At the ωB97M-V/SMD//B3LYP-D4 level, NH₃ attack on a Ga(OH)₂(H₂O)-NHGa(OH)₂(H₂O) cluster representing GaN with Ga–N bond rupture in aqueous medium (3 added explicit waters, c(etchant) = 1 mol/L, via initial addition of the new group to the metal) (remark: this method missed its lab check; the metal has fewer neighbors than in many solids, so may react far more easily than its film; the metal may hold too few waters; ωB97M-V's barriers on metals are below measured ones; forms with a further bridge, which can be much lower, were left out) shows a continuum solvation correction ΔΔG_solv to the free-energy barrier at 25 °C of 32.7 kJ mol⁻¹, a ZPE contribution to ΔG‡ at 25 °C of -2.4 kJ mol⁻¹, a thermal enthalpy contribution to the Gibbs free energy of activation at 25 °C of -3.3 kJ mol⁻¹ and a −TΔS contribution to ΔG‡ at 25 °C of 6.5 kJ mol⁻¹.